{"compound": "zinc-blende InP", "method": "r²SCAN", "temperature coefficient of the band gap at room temperature [meV/K]": -0.36, "zero-point renormalization of the band gap [meV]": -68, "band-gap renormalisation ΔEg at room temperature [meV]": -141, "change in band gap from 0 to 300 K [meV]": -73, "Tr(ε∞)/3": 9.60, "observed": "electronic permittivity = 9.6 (300 K)"}
{"compound": "orthorhombic Cd1 Cu2 Se2 Si1 Te2", "space_group": "Fmm2", "method": "r²SCAN", "temperature coefficient of the band gap at room temperature [meV/K]": -0.21, "zero-point renormalization of the band gap [meV]": -40, "band-gap renormalisation ΔEg at room temperature [meV]": -82, "change in band gap from 0 to 300 K [meV]": -42, "Tr(ε∞)/3": 9.70}
{"compound": "orthorhombic Ba1 N8 O1 Si6", "space_group": "Imm2", "method": "r²SCAN", "dE_g/dT due to thermal expansion at room temperature [meV/K]": 0.00, "band gap shift due to zero-point lattice expansion [meV]": -5, "thermal expansion (TE) correction to the static-lattice bandgap at room temperature [meV]": -4}
{"compound": "Cu2CdSiS4", "space_group": "Pmn21", "method": "r²SCAN", "dE_g/dT due to thermal expansion at room temperature [meV/K]": -0.15, "band gap shift due to zero-point lattice expansion [meV]": -31, "thermal expansion (TE) correction to the static-lattice bandgap at room temperature [meV]": -58}
{"compound": "tetragonal ordered InAs0.5P0.5", "space_group": "I-42d", "method": "r²SCAN", "dE_g/dT due to thermal expansion at room temperature [meV/K]": -0.07, "band gap shift due to zero-point lattice expansion [meV]": -20, "thermal expansion (TE) correction to the static-lattice bandgap at room temperature [meV]": -30}
{"compound": "cubic ordered Cd0.75Zn0.25S", "space_group": "P-43m", "method": "r²SCAN", "dE_g/dT due to thermal expansion at room temperature [meV/K]": -0.04, "band gap shift due to zero-point lattice expansion [meV]": -13, "thermal expansion (TE) correction to the static-lattice bandgap at room temperature [meV]": -17}
{"compound": "CuAu-ordered GaAs0.5P0.5", "space_group": "P-4m2", "method": "r²SCAN", "dE_g/dT due to thermal expansion at room temperature [meV/K]": 0.05, "band gap shift due to zero-point lattice expansion [meV]": 15, "thermal expansion (TE) correction to the static-lattice bandgap at room temperature [meV]": 34}
{"compound": "Sr2BN2F", "space_group": "Pnma", "method": "r²SCAN", "temperature coefficient of the band gap at room temperature [meV/K]": -0.95, "zero-point renormalization of the band gap [meV]": -405, "band-gap renormalisation ΔEg at room temperature [meV]": -566, "change in band gap from 0 to 300 K [meV]": -161, "Tr(ε∞)/3": 3.40}
{"compound": "tetragonal Al2 Ge1 Se1", "space_group": "I-42d", "method": "r²SCAN", "dE_g/dT due to thermal expansion at room temperature [meV/K]": 0.00, "band gap shift due to zero-point lattice expansion [meV]": 6, "thermal expansion (TE) correction to the static-lattice bandgap at room temperature [meV]": 4}
{"compound": "epsilon-In2S3", "method": "r²SCAN", "temperature coefficient of the band gap at room temperature [meV/K]": -0.58, "zero-point renormalization of the band gap [meV]": -136, "band-gap renormalisation ΔEg at room temperature [meV]": -249, "change in band gap from 0 to 300 K [meV]": -113, "Tr(ε∞)/3": 7.90, "observed": "In2S3 (β, I41/amd): electronic permittivity = 6.5 (300 K, n-type)"}
{"compound": "orthorhombic Ca1 Ge2 O5", "space_group": "Pbam", "method": "r²SCAN", "temperature coefficient of the band gap at room temperature [meV/K]": -0.85, "zero-point renormalization of the band gap [meV]": -670, "band-gap renormalisation ΔEg at room temperature [meV]": -803, "change in band gap from 0 to 300 K [meV]": -133, "Tr(ε∞)/3": 3.60}
{"compound": "rhombohedral C1 Cd1 N2", "space_group": "R-3m", "method": "r²SCAN", "explicit (electron-phonon) part of the temperature derivative of the energy gap at room temperature [meV/K]": -0.91, "zero-point vibrational correction to the bandgap without lattice expansion [meV]": -377, "electron-phonon renormalization of the band gap at room temperature (fixed lattice) [meV]": -536}
{"compound": "chalcopyrite ZnSnP2", "space_group": "I-42d", "method": "r²SCAN", "temperature coefficient of the band gap at room temperature [meV/K]": -0.37, "zero-point renormalization of the band gap [meV]": -74, "band-gap renormalisation ΔEg at room temperature [meV]": -147, "change in band gap from 0 to 300 K [meV]": -73, "Tr(ε∞)/3": 10.50, "observed": "electronic permittivity = 8.08 (chalcopyrite, 300 K)"}
{"compound": "diamond cubic Si", "space_group": "Fd-3m", "method": "r²SCAN", "dE_g/dT due to thermal expansion at room temperature [meV/K]": 0.01, "band gap shift due to zero-point lattice expansion [meV]": 9, "thermal expansion (TE) correction to the static-lattice bandgap at room temperature [meV]": 9}
{"compound": "cubic ZnIr2S4 (zinc iridium sulfide)", "space_group": "Fd-3m", "method": "r²SCAN", "explicit (electron-phonon) part of the temperature derivative of the energy gap at room temperature [meV/K]": -0.34, "zero-point vibrational correction to the bandgap without lattice expansion [meV]": -59, "electron-phonon renormalization of the band gap at room temperature (fixed lattice) [meV]": -126}
{"compound": "orthorhombic Ca2HfO4 (calcium hafnium oxide)", "space_group": "Pbam", "method": "r²SCAN", "dE_g/dT due to thermal expansion at room temperature [meV/K]": -0.07, "band gap shift due to zero-point lattice expansion [meV]": -16, "thermal expansion (TE) correction to the static-lattice bandgap at room temperature [meV]": -28}